Computed values

formula & case & method & remark & result \\
\hline
reaction NH3* + O* → NH2* + OH* on Ir(111) precovered with 6.8 CN per nm² & 1.03 nm² of surface per periodic cell & RPBE//rev-vdW-DF2 & not checked against measurements; the layer rearranges into a higher form than its reference, and a lower one may exist; the search may have missed a lower arrangement of the layer & reaction energy (each species adsorbed separately) 1.13 eV \\
hydroxylated anatase TiO2(001), with 4.7 terminal OH per nm² & reaction O-H* + (O)2Ti(NMe2)2* → (O)3Ti(NMe2)* + HNMe2 (later ligand exchange; following O-H* + Ti(NMe2)4 → O-Ti(NMe2)3* + HNMe2 and then O-H* + O-Ti(NMe2)3* → (O)2Ti(NMe2)2* + HNMe2; the grafted Ti is bonded to two O of the surface), 1.28 nm² cell & ωB97M-V//r²SCAN+rVV10 & not checked against measurements; other bonds change too; the proton has already passed before the step; the starting fragment isn't quite the equation's & reaction energy (to the separated products) 0.62 eV; reaction energy (to the adsorbed products, before desorption) -0.79 eV; desorption energy of the gaseous product 1.41 eV \\
reaction Al(CH3CH(CH2)CH3)2(hfac)* → Al(CH3CH(CH2)CH3)(hfac)* + CH3CH(CH2)CH3* on Al/Cu-terminated θ-CuAl2(101) & hfac: hexafluoroacetylacetonate & optB88-vdW//rev-vdW-DF2 & this method puts whole depositions too far uphill; the surface itself rearranges & reaction energy (each species adsorbed separately) -0.49 eV \\
AlH2I* → AlH2* + I* over the clean Al-terminated D023-ZrAl3(110) surface & - & optB88-vdW//rev-vdW-DF2 & this method puts whole depositions too far uphill & reaction energy (each species adsorbed separately) 0.07 eV \\
Ge(001)-(2×1):H surface, apart from the reacting sites & reaction SiH2Cl* + H* → SiH2* + HCl(g) (elimination from an adsorbed fragment; the group's Cl leaves with the other site's H) at the two atoms of one dimer (Ge-SiH2Cl and Ge-H), cell cross-section 2.56 nm² parallel to the surface & HSE06-D3(BJ)//r²SCAN+rVV10 & not checked against measurements & reaction energy (to the separated products, at the best site found) 2.04 eV \\
NH2NH* dissociation to NH2N* + H* at the (111) surface of platinum & - & r²SCAN+rVV10//rev-vdW-DF2 & not checked against measurements & reaction energy (each species adsorbed separately) 0.12 eV \\
HCO_ads → CH_ads + O_ads on aluminum-terminated NiAl(100) & - & r²SCAN+rVV10//rev-vdW-DF2 & not checked against measurements & reaction energy (each species adsorbed separately) -1.06 eV \\
reaction Rh(cyclo[CCH2CH2CHCHCH2CH2CH])(acac)* → Rh(acac)* + cyclo[CCH2CH2CHCHCH2CH2CH]* on Rh(100) & acac: acetylacetonate & r²SCAN+rVV10//rev-vdW-DF2 & this method puts whole depositions too far uphill & reaction energy (each species adsorbed separately) 0.21 eV \\